* Ti₃VRu₄ (space group No. 47): DFT (r2SCAN) bulk modulus 233 GPa
* Zr4AlC2P (space group P-6m2): DFT (r2SCAN) bulk modulus 147 GPa
* Pd₄Ag₃ (space group No. 139): DFT (r2SCAN) bulk modulus 145 GPa
* MgRu₃Si₂ (space group No. 123): DFT (r2SCAN) bulk modulus 198 GPa
* SrPb3 (space group Pm-3m): DFT (r2SCAN) bulk modulus 40 GPa
* Eu₂PdSi₃ (space group No. 191): DFT (r2SCAN) bulk modulus 77 GPa
* D019 MoRh₃: DFT (r2SCAN) bulk modulus 297 GPa
* RuP3O9 (space group P-1): DFT (r2SCAN) bulk modulus 26 GPa
* La₂RhSi₃ (space group No. 191): DFT (r2SCAN) bulk modulus 100 GPa
* Zr₃Bi (space group No. 82): DFT (r2SCAN) bulk modulus 101 GPa
* Mn₁₇S₁₈ (space group No. 166): DFT (r2SCAN) bulk modulus 73 GPa
* HfNi₂Rh (space group No. 123): DFT (r2SCAN) bulk modulus 207 GPa
* PdCuSb2 (space group P-3m1): DFT (r2SCAN) bulk modulus 98 GPa
* PrAuSn (space group No. 186): DFT (r2SCAN) bulk modulus 80 GPa
* Nb₂Pd₂Pt (space group No. 71): DFT (r2SCAN) bulk modulus 227 GPa
* AgCNH₂S₂ (space group No. 122): DFT (r2SCAN) bulk modulus 34 GPa